HfCoAl [P31m] was studied in HSE03, where its density of states within about 0.4 eV of the Fermi energy equals 0.546 states/eV per atom.

Ir<sub>Co</sub> (next to 4 Al and 4 Hf) in HfCo<sub>3</sub>Al<sub>2</sub> [P-3m1] (substituted fraction x = 1/18) was studied in r²SCAN (remark: doubtful: the cell isn't fully relaxed), where its density of states within about 0.4 eV of the Fermi energy equals 0.368 states/eV per atom, its spin polarization P close to the Fermi level equals 48.65 %, its cell spin magnetic moment equals 7.118 Bohr magnetons and its maximum atom-resolved spin moment equals 0.989 Bohr magnetons.

Te<sub>Se</sub> in Sc<sub>2</sub>CuSe [P2<sub>1</sub>/m] (substituted fraction x = 1/8) was studied in BEEF-vdW, where its density of states within about 0.4 eV of the Fermi energy equals 0.796 states/eV per atom.

Within GGA-PBEsol, V<sub>Se</sub><sup>0</sup> (next to 1 Ag and 3 In) in AgIn<sub>4</sub>SbSe<sub>8</sub> [R3m] (28 atoms/cell) is found to have a density of states within about 0.4 eV of the Fermi energy of 0.218 states/eV per atom.